First-principles data

## decomposition of NH3* to NH2* + H* on the (0001) surface of ruthenium precovered with ethylbenzene at 1.3 molecules per square nanometer, 1.59 nm² cell, PhEt: ethylbenzene
rev-vdW-DF2 results
remark: this method missed its lab check on clean surfaces' barriers; the clean surface's cell may differ in width
energy of the transition state less that on the clean surface, both relative to the gas: 0.32 eV

## reaction Mo((CH3)3CN)2(N(CH3)2)2* → Mo((CH3)3CN)2(CH3NCH2)(N(CH3)2)* + H* on Mo(110) precovered with 9.1 NH per nm², 1.75 nm² cell
optB88-vdW//rev-vdW-DF2 results
remark: the same calculation in rev-vdW-DF2 missed its lab check on clean surfaces' barriers; the layer rearranges into a higher form than its reference, and a lower one may exist; it binds differently on the clean surface
energy of the transition state less that on the clean surface, both relative to the gas: 3.96 eV